Formula, Space group, Theory, Result
MgSrPF, P4/nmm, r2SCAN+rVV10, density 3.44 g/cm³; cohesive energy 4.36 eV/atom
PtNi5Ti2, Cmcm, r2SCAN, density 10.02 g/cm³; states at Fermi level 0.162 per eV per atom
K2NaMnP2, Ibam, PBE, density 2.40 g/cm³; energy above competing phases 34 meV/atom; cohesive energy 2.66 eV/atom; states at Fermi level 0.54 per eV per atom
TiFeSbO6, P4_2nm, r2SCAN+U, density 5.45 g/cm³; energy above competing phases 6 meV/atom